BC8 elemental silicon, external pressure of 2 GPa
functional: r2SCAN
lattice constant a: 6.599 Å
density: 2.597 g/cm³
mean distance to the nearest neighbour: 2.310 Å
shortest distance from Si to its first shell of neighbours: 2.310 Å
longest distance from Si to its first shell of neighbours: 2.376 Å
change in volume: -2.037 %
lab value: Si (Si-III (BC8), Ia-3): a = 6.636 Å (metastable, recovered to ambient pressure); Si (Si-III (gamma), cubic, Ia-3): density = 2.559 g/cm³ (metastable, after pressure release)

SnZnS2 (R3m)
functional: r2SCAN+rVV10
lattice constant a: 3.805 Å
lattice constant c: 23.26 Å
density: 4.239 g/cm³
mean distance to the nearest neighbour: 2.420 Å
shortest distance from S to its first shell of neighbours: 2.245 Å
longest distance from S to its first shell of neighbours: 2.595 Å